Computed values

| Compound | Symmetry | Functional | Density [g/cm³] | Energy above competing phases [meV/atom] | Cohesive energy [eV/atom] | States at Fermi level [per eV per atom] | measured |
|---|---|---|---|---|---|---|---|
| δ-TiH$_{2}$ | Fm$\bar{3}$m, no. 225 | DFT (r2SCAN) | 3.88 | -64 | 3.66 | 0.50 | density 3.75 g/cm³ (fcc); TiH2 (phase not stated): cohesive energy 3.59 eV per atom |